Mg2(PO4)Cl (No. 33); r2SCAN meta-GGA; phonon frequency ω of the mode with the highest Raman intensity: 960 cm-1; percent area of the most intense Raman band: 51; Raman efficiency dS/dΩ of the most intense line: 34 ×10⁻⁹ per cm per sr; Raman scattering efficiency dS/dΩ summed over all modes: 68 ×10⁻⁹ per cm per sr; isotropic average of the electronic dielectric tensor: 2.64
K4BaV2S8 (Ibam); r2SCAN+rVV10 and r2SCAN; phonon frequency ω of the mode with the highest Raman intensity: 431 cm-1; percent area of the most intense Raman band: 31; Raman efficiency dS/dΩ of the most intense line: 1900 ×10⁻⁹ per cm per sr; Raman scattering efficiency dS/dΩ summed over all modes: 6100 ×10⁻⁹ per cm per sr; isotropic average of the electronic dielectric tensor: 4.46
AgZnPS4 (No. 33); r2SCAN meta-GGA; phonon frequency ω of the mode with the highest Raman intensity: 409 cm-1; percent area of the most intense Raman band: 23; Raman efficiency dS/dΩ of the most intense line: 930 ×10⁻⁹ per cm per sr; Raman scattering efficiency dS/dΩ summed over all modes: 4000 ×10⁻⁹ per cm per sr; isotropic average of the electronic dielectric tensor: 5.81
aluminium arsenate (No. 152); r2SCAN meta-GGA; phonon frequency ω of the mode with the highest Raman intensity: 416 cm-1; percent area of the most intense Raman band: 38; Raman efficiency dS/dΩ of the most intense line: 95 ×10⁻⁹ per cm per sr; Raman scattering efficiency dS/dΩ summed over all modes: 250 ×10⁻⁹ per cm per sr; isotropic average of the electronic dielectric tensor: 2.56
NaNd3GeS7 (No. 173); r2SCAN meta-GGA; phonon frequency ω of the mode with the highest Raman intensity: 363 cm-1; percent area of the most intense Raman band: 41; Raman efficiency dS/dΩ of the most intense line: 1100 ×10⁻⁹ per cm per sr; Raman scattering efficiency dS/dΩ summed over all modes: 2800 ×10⁻⁹ per cm per sr; isotropic average of the electronic dielectric tensor: 6.48
Zn2VIO7 (No. 7); r2SCAN meta-GGA; phonon frequency ω of the mode with the highest Raman intensity: 862 cm-1; percent area of the most intense Raman band: 14; Raman efficiency dS/dΩ of the most intense line: 340 ×10⁻⁹ per cm per sr; Raman scattering efficiency dS/dΩ summed over all modes: 2400 ×10⁻⁹ per cm per sr; isotropic average of the electronic dielectric tensor: 4.30
silver zinc tin sulfide (No. 82); r2SCAN meta-GGA; phonon frequency ω of the mode with the highest Raman intensity: 334 cm-1; percent area of the most intense Raman band: 45; Raman efficiency dS/dΩ of the most intense line: 8800 ×10⁻⁹ per cm per sr; Raman scattering efficiency dS/dΩ summed over all modes: 20000 ×10⁻⁹ per cm per sr; isotropic average of the electronic dielectric tensor: 6.76
Sr5Al2F16 (Ccce); r2SCAN meta-GGA; phonon frequency ω of the mode with the highest Raman intensity: 573 cm-1; percent area of the most intense Raman band: 16; Raman efficiency dS/dΩ of the most intense line: 3.6 ×10⁻⁹ per cm per sr; Raman scattering efficiency dS/dΩ summed over all modes: 23 ×10⁻⁹ per cm per sr; isotropic average of the electronic dielectric tensor: 2.09
CuBS2 (No. 122); r2SCAN meta-GGA; phonon frequency ω of the mode with the highest Raman intensity: 351 cm-1; percent area of the most intense Raman band: 30; Raman efficiency dS/dΩ of the most intense line: 610 ×10⁻⁹ per cm per sr; Raman scattering efficiency dS/dΩ summed over all modes: 2000 ×10⁻⁹ per cm per sr; isotropic average of the electronic dielectric tensor: 7.79
BaZn(BO3)F (No. 174); r2SCAN meta-GGA; phonon frequency ω of the mode with the highest Raman intensity: 210 cm-1; percent area of the most intense Raman band: 42; Raman efficiency dS/dΩ of the most intense line: 39 ×10⁻⁹ per cm per sr; Raman scattering efficiency dS/dΩ summed over all modes: 95 ×10⁻⁹ per cm per sr; isotropic average of the electronic dielectric tensor: 2.90
Ba2SrBi2 (Cmc21); r2SCAN+rVV10 and r2SCAN; phonon frequency ω of the mode with the highest Raman intensity: 65 cm-1; percent area of the most intense Raman band: 21; Raman efficiency dS/dΩ of the most intense line: 1200 ×10⁻⁹ per cm per sr; Raman scattering efficiency dS/dΩ summed over all modes: 5900 ×10⁻⁹ per cm per sr; isotropic average of the electronic dielectric tensor: 8.63
wurtzite gallium(III) arsenide; r2SCAN meta-GGA; phonon frequency ω of the mode with the highest Raman intensity: 253 cm-1; percent area of the most intense Raman band: 60; Raman efficiency dS/dΩ of the most intense line: 1700 ×10⁻⁹ per cm per sr; Raman scattering efficiency dS/dΩ summed over all modes: 2800 ×10⁻⁹ per cm per sr; isotropic average of the electronic dielectric tensor: 11.08; vs experiment: GaAs (F-43m): electronic permittivity 10.92
zinc sulphide (No. 186); r2SCAN meta-GGA; phonon frequency ω of the mode with the highest Raman intensity: 274 cm-1; percent area of the most intense Raman band: 40; Raman efficiency dS/dΩ of the most intense line: 15 ×10⁻⁹ per cm per sr; Raman scattering efficiency dS/dΩ summed over all modes: 37 ×10⁻⁹ per cm per sr; isotropic average of the electronic dielectric tensor: 5.43; vs experiment: ZnS (zinc blende, F-43m): electronic permittivity 5.1
BaAg2GeS4 (No. 121); r2SCAN meta-GGA; phonon frequency ω of the mode with the highest Raman intensity: 363 cm-1; percent area of the most intense Raman band: 61; Raman efficiency dS/dΩ of the most intense line: 2300 ×10⁻⁹ per cm per sr; Raman scattering efficiency dS/dΩ summed over all modes: 3900 ×10⁻⁹ per cm per sr; isotropic average of the electronic dielectric tensor: 6.00
BeCdSi2P4 (No. 82); r2SCAN meta-GGA; phonon frequency ω of the mode with the highest Raman intensity: 315 cm-1; percent area of the most intense Raman band: 30; Raman efficiency dS/dΩ of the most intense line: 1300 ×10⁻⁹ per cm per sr; Raman scattering efficiency dS/dΩ summed over all modes: 4300 ×10⁻⁹ per cm per sr; isotropic average of the electronic dielectric tensor: 9.38
germanium(II) oxide (No. 31); r2SCAN+rVV10 and r2SCAN; phonon frequency ω of the mode with the highest Raman intensity: 109 cm-1; percent area of the most intense Raman band: 49; Raman efficiency dS/dΩ of the most intense line: 2600 ×10⁻⁹ per cm per sr; Raman scattering efficiency dS/dΩ summed over all modes: 5400 ×10⁻⁹ per cm per sr; isotropic average of the electronic dielectric tensor: 6.20
ordered Ba1.5Sr0.5NF (No. 8); r2SCAN meta-GGA; phonon frequency ω of the mode with the highest Raman intensity: 173 cm-1; percent area of the most intense Raman band: 24; Raman efficiency dS/dΩ of the most intense line: 1200 ×10⁻⁹ per cm per sr; Raman scattering efficiency dS/dΩ summed over all modes: 4900 ×10⁻⁹ per cm per sr; isotropic average of the electronic dielectric tensor: 4.85
Ag2GeSeS2 (No. 36); r2SCAN meta-GGA; phonon frequency ω of the mode with the highest Raman intensity: 388 cm-1; percent area of the most intense Raman band: 32; Raman efficiency dS/dΩ of the most intense line: 11000 ×10⁻⁹ per cm per sr; Raman scattering efficiency dS/dΩ summed over all modes: 34000 ×10⁻⁹ per cm per sr; isotropic average of the electronic dielectric tensor: 7.89
strontium hexaluminate (No. 186); r2SCAN meta-GGA; phonon frequency ω of the mode with the highest Raman intensity: 870 cm-1; percent area of the most intense Raman band: 16; Raman efficiency dS/dΩ of the most intense line: 5.4 ×10⁻⁹ per cm per sr; Raman scattering efficiency dS/dΩ summed over all modes: 33 ×10⁻⁹ per cm per sr; isotropic average of the electronic dielectric tensor: 3.08
LiBaB9O15 (No. 161); r2SCAN meta-GGA; phonon frequency ω of the mode with the highest Raman intensity: 212 cm-1; percent area of the most intense Raman band: 14; Raman efficiency dS/dΩ of the most intense line: 8.8 ×10⁻⁹ per cm per sr; Raman scattering efficiency dS/dΩ summed over all modes: 62 ×10⁻⁹ per cm per sr; isotropic average of the electronic dielectric tensor: 2.40
langasite-type BNGS; r2SCAN meta-GGA; phonon frequency ω of the mode with the highest Raman intensity: 501 cm-1; percent area of the most intense Raman band: 20; Raman efficiency dS/dΩ of the most intense line: 48 ×10⁻⁹ per cm per sr; Raman scattering efficiency dS/dΩ summed over all modes: 240 ×10⁻⁹ per cm per sr; isotropic average of the electronic dielectric tensor: 3.38
RbY(SeO3)Cl2 (No. 2); r2SCAN meta-GGA; phonon frequency ω of the mode with the highest Raman intensity: 862 cm-1; percent area of the most intense Raman band: 34; Raman efficiency dS/dΩ of the most intense line: 110 ×10⁻⁹ per cm per sr; Raman scattering efficiency dS/dΩ summed over all modes: 320 ×10⁻⁹ per cm per sr; isotropic average of the electronic dielectric tensor: 2.65
Cu2ZnHfS4 (No. 121); r2SCAN meta-GGA; phonon frequency ω of the mode with the highest Raman intensity: 373 cm-1; percent area of the most intense Raman band: 33; Raman efficiency dS/dΩ of the most intense line: 1500 ×10⁻⁹ per cm per sr; Raman scattering efficiency dS/dΩ summed over all modes: 4600 ×10⁻⁹ per cm per sr; isotropic average of the electronic dielectric tensor: 7.48
Ag4ZrSe4 (No. 121); r2SCAN+rVV10 and r2SCAN; phonon frequency ω of the mode with the highest Raman intensity: 233 cm-1; percent area of the most intense Raman band: 42; Raman efficiency dS/dΩ of the most intense line: 3200 ×10⁻⁹ per cm per sr; Raman scattering efficiency dS/dΩ summed over all modes: 7600 ×10⁻⁹ per cm per sr; isotropic average of the electronic dielectric tensor: 6.95